C5H5FBrN in P2_1/m, at 1.5 GPa by r2SCAN+D4 -> volume 10.9 Å³/atom